According to binary-encounter-Bethe (BEB) theory on G0W0 levels//ωB97X-D3(BJ), gaseous Se(NCO)2 (name: bis(isocyanato)selenium) (remark: not checked against measurements) has an electron energy at the peak of the ionisation cross section of 84 eV. According to r²SCAN+rVV10, the band of the O-H stretch of hydrogen-bonded OH bonded to Si (2 modes per cell) at the reacting site before the step Hf-O-H* + AlMe3 → Hf-O-AlMe2* + CH4 (earlier: HfCl4 binds at O-H and loses Cl as HCl, then H2O replaces the grafted group's Cl with OH, releasing HCl (three times)) on α-cristobalite SiO2(101) surface with 4.9 single silanol groups per nm² (computational cell 1.6 nm² in area) (remark: such values missed their lab check in r2SCAN+rVV10; rough for a hydrogen-bonded group) has an anharmonic wavenumber estimated from a Morse potential of 3072 cm⁻¹. At the HSE06 on r²SCAN geometries level, an In atom (bonded to 5 O; 2.74 Å from the defect) at interstitial H (charge -1; as a hydroxyl; nearest metals Zn at 2.3 Å, In at 2.5 Å, In at 2.7 Å, In at 2.8 Å and In at 2.9 Å) in amorphous oxide of In and Zn in the atomic ratio 2:1 (remark: such values missed their lab check, which had only other elements; a learned potential made the glass; it may ionize in a larger cell; metals trap two of the electrons, and in HSE06 such forms are almost never as stable as charge +1) shows a nuclear quadrupole interaction constant C_Q(¹¹⁵In) of -212 MHz. At the HSE06 ΔSCF on r²SCAN geometries level, the Cl_O–Y_Al center in corundum (alumina) (charge +1, atom: Al with 5 O at 1.78 to 2.01 Å and 1 Cl at 2.14 Å, 2.1 Å from the defect) (remark: such values missed their lab check, which had only other elements) shows an Al 2p core-level shift (CLS) referenced to the ideal bulk crystal of 0.38 eV. At the HSE level, the Sc_Hf–Ta_Hf center in ordered Hf0.5Zr0.5O2 [Pc] (chemically ordered alloy, most stable configuration at every charge state) (remark: the supercell may bias an open shell's anisotropy; not checked against measurements) shows a lowest eigenvalue of the elastic dipole tensor in charge state +1, with the Fermi level at the VBM (positive for lattice expansion) of -6.4 eV, an intermediate principal double-force moment of the defect (elastic dipole, positive = expansive), charge +1, Fermi level at the top of the valence band of -2.8 eV and a P1 in the +1 charge state for EF = Ev (elastic dipole principal values ordered P1 ≥ P2 ≥ P3, positive for dilatation of the crystal) of -2.1 eV. According to HSE, a Pd_Si center in zinc-blende Si0.5Ge0.5 (an ordered alloy, charge -1, spin 1/2, about C1 symmetry, nucleus: Ge with 4 Si at 2.40 to 2.41 Å, 6.13 Å from the atom with the most spin) (remark: not the lowest state that a search found; the ground state is unsure; sensitive to the k-mesh) has a Voronoi spin population of the atom of 0.029 electrons, an integrated s spin density inside the atomic PAW sphere of 0.004 electrons, a p-orbital spin population in the atom's PAW sphere of 0.015 electrons and a Nd↑ − Nd↓ in the atom's PAW sphere of 0.001 electrons. At the DFT-LDA level, antipolar orthorhombic (Pbca) Hf0.5Zr0.5O2 with Ti on 12.5% of the cation sites (clamped to the polar phase's (001) plane at +2% biaxial strain, in its own lowest orientation, one quasi-random Hf14Zr14Ti4O64 cell) (remark: not checked against measurements) shows an energy relative to the polar orthorhombic Pca2_1 film of -16.3 meV per formula unit. At the r²SCAN level, a freestanding [100]-oriented nanowire, 1.02 nm in diameter, of hafnium nitride [Fm-3m] (32 atoms per unit cell, composition Hf16N16) shows a N(EF) of 0.503 states/(eV atom).